Compound & Symmetry & Theory & Result \\
\hline
H$_2$SO$_5$ & #61 & r²SCAN+SOC & valence-band spin splitting 0.00 meV; spin-splitting coefficient α$_{VB}$ 0.00 eV Å; conduction-band spin splitting 0.00 meV; spin-splitting coefficient α$_{CB}$ 0.00 eV Å \\
Ca2Mg2As2O & I4/mmm & r²SCAN+SOC & valence-band spin splitting 0.00 meV; spin-splitting coefficient α$_{VB}$ 0.00 eV Å; conduction-band spin splitting 0.00 meV; spin-splitting coefficient α$_{CB}$ 0.00 eV Å \\
Li6O(AsO4)I & F-43m & r²SCAN+SOC & valence-band spin splitting 28 meV; conduction-band spin splitting 0.00 meV \\
Ba$_3$Sc$_2$F$_{12}$ & #127 & r²SCAN+SOC & valence-band spin splitting 0.00 meV; spin-splitting coefficient α$_{VB}$ 0.00 eV Å; conduction-band spin splitting 0.00 meV; spin-splitting coefficient α$_{CB}$ 0.00 eV Å \\
RbKSiOSeS & P-1 & r²SCAN+SOC & valence-band spin splitting 0.00 meV; spin-splitting coefficient α$_{VB}$ 0.00 eV Å; conduction-band spin splitting 0.00 meV; spin-splitting coefficient α$_{CB}$ 0.00 eV Å \\
AgVTeO6 & P-31c & r²SCAN+SOC & valence-band spin splitting 0.00 meV; spin-splitting coefficient α$_{VB}$ 0.00 eV Å; conduction-band spin splitting 0.00 meV; spin-splitting coefficient α$_{CB}$ 0.00 eV Å \\
LaAuSn & #216 & r²SCAN+SOC & valence-band spin splitting 0.00 meV; conduction-band spin splitting 0.00 meV \\
C$_8$H$_{24}$As$_6$BiN$_2$RbS$_{12}$ & #148 & r²SCAN+SOC & valence-band spin splitting 0.00 meV; spin-splitting coefficient α$_{VB}$ 0.00 eV Å; conduction-band spin splitting 0.00 meV; spin-splitting coefficient α$_{CB}$ 0.00 eV Å \\
HfTe$_3$O$_8$ & #206 & r²SCAN+SOC & valence-band spin splitting 0.00 meV; spin-splitting coefficient α$_{VB}$ 0.00 eV Å; conduction-band spin splitting 0.00 meV; spin-splitting coefficient α$_{CB}$ 0.00 eV Å \\
LaF3 & P-3c1 & r²SCAN+SOC & valence-band spin splitting 0.00 meV; spin-splitting coefficient α$_{VB}$ 0.00 eV Å; conduction-band spin splitting 0.00 meV; spin-splitting coefficient α$_{CB}$ 0.00 eV Å \\
Rb$_4$K$_2$Be$_2$O$_5$ & #12 & r²SCAN+SOC & valence-band spin splitting 0.00 meV; spin-splitting coefficient α$_{VB}$ 0.00 eV Å; conduction-band spin splitting 0.00 meV; spin-splitting coefficient α$_{CB}$ 0.00 eV Å \\
Cs$_2$AgI$_5$ & #69 & r²SCAN+SOC & valence-band spin splitting 0.00 meV; spin-splitting coefficient α$_{VB}$ 0.00 eV Å; conduction-band spin splitting 0.00 meV; spin-splitting coefficient α$_{CB}$ 0.00 eV Å \\
Tl2HgSnTe4 & I-42m & r²SCAN+SOC & valence-band spin splitting 0.00 meV; spin-splitting coefficient α$_{VB}$ 0.07 eV Å; conduction-band spin splitting 7 meV \\
LiTiON & #59 & r²SCAN+SOC & valence-band spin splitting 0.00 meV; spin-splitting coefficient α$_{VB}$ 0.00 eV Å; conduction-band spin splitting 0.00 meV; spin-splitting coefficient α$_{CB}$ 0.00 eV Å \\
YOS & #64 & r²SCAN+SOC & valence-band spin splitting 0.00 meV; spin-splitting coefficient α$_{VB}$ 0.00 eV Å; conduction-band spin splitting 0.00 meV; spin-splitting coefficient α$_{CB}$ 0.00 eV Å \\
BiSb$_3$Te$_6$ & #160 & r²SCAN+SOC & valence-band spin splitting 55 meV; conduction-band spin splitting 42 meV; spin-splitting coefficient α$_{CB}$ 0.68 eV Å \\
LiTl$_2$Np$_3$O$_{12}$ & #166 & r²SCAN+SOC & valence-band spin splitting 0.00 meV; spin-splitting coefficient α$_{VB}$ 0.00 eV Å; conduction-band spin splitting 0.00 meV; spin-splitting coefficient α$_{CB}$ 0.00 eV Å \\
orthorhombic AgAlO$_2$ & - & r²SCAN+SOC & valence-band spin splitting 0.00 meV; conduction-band spin splitting 0.00 meV \\
Ca$_2$GeP$_2$ & #36 & r²SCAN+SOC & valence-band spin splitting 4 meV; conduction-band spin splitting 0.00 meV \\
SrCd3Br8 & R-3m & r²SCAN+SOC & valence-band spin splitting 0.00 meV; spin-splitting coefficient α$_{VB}$ 0.00 eV Å; conduction-band spin splitting 0.00 meV; spin-splitting coefficient α$_{CB}$ 0.00 eV Å \\
Tl$_2$NbSCl$_5$ & #107 & r²SCAN+SOC & valence-band spin splitting 0.00 meV; spin-splitting coefficient α$_{VB}$ 0.07 eV Å; conduction-band spin splitting 0.00 meV \\
Na$_2$LiBe$_2$H$_7$ & #113 & r²SCAN+SOC & valence-band spin splitting 0.00 meV; conduction-band spin splitting 0.00 meV \\
CdZn$_4$Te$_4$Se & #44 & r²SCAN+SOC & valence-band spin splitting 0.00 meV; conduction-band spin splitting 0.00 meV \\
C$_{26}$H$_{29}$NO$_6$ & #1 & r²SCAN+SOC & valence-band spin splitting 0.00 meV; conduction-band spin splitting 0.00 meV \\
CsNa2CuCl4 & Cmcm & r²SCAN+SOC & valence-band spin splitting 0.00 meV; spin-splitting coefficient α$_{VB}$ 0.00 eV Å; conduction-band spin splitting 0.00 meV; spin-splitting coefficient α$_{CB}$ 0.00 eV Å \\
Pa$_2$O$_5$H$_2$ & #65 & r²SCAN+SOC & valence-band spin splitting 0.00 meV; spin-splitting coefficient α$_{VB}$ 0.00 eV Å; conduction-band spin splitting 0.00 meV; spin-splitting coefficient α$_{CB}$ 0.00 eV Å \\
AgNO2 & Imm2 & r²SCAN+SOC & valence-band spin splitting 4 meV; spin-splitting coefficient α$_{VB}$ 0.14 eV Å; conduction-band spin splitting 4 meV; spin-splitting coefficient α$_{CB}$ 0.06 eV Å \\
KTlMgF$_4$ & #107 & r²SCAN+SOC & valence-band spin splitting 2 meV; conduction-band spin splitting 1 meV; spin-splitting coefficient α$_{CB}$ 0.10 eV Å \\
Na$_3$AlF$_6$ & #14 & r²SCAN+SOC & valence-band spin splitting 0.00 meV; spin-splitting coefficient α$_{VB}$ 0.00 eV Å; conduction-band spin splitting 0.00 meV; spin-splitting coefficient α$_{CB}$ 0.00 eV Å \\
C$_{12}$H$_{11}$ClN$_2$O & #4 & r²SCAN+SOC & valence-band spin splitting 0.00 meV; conduction-band spin splitting 0.00 meV \\
Ac$_2$GeF$_8$ & #5 & r²SCAN+SOC & valence-band spin splitting 22 meV; conduction-band spin splitting 1 meV \\
AgBiOF$_2$ & #63 & r²SCAN+SOC & valence-band spin splitting 0.00 meV; spin-splitting coefficient α$_{VB}$ 0.00 eV Å; conduction-band spin splitting 0.00 meV; spin-splitting coefficient α$_{CB}$ 0.00 eV Å \\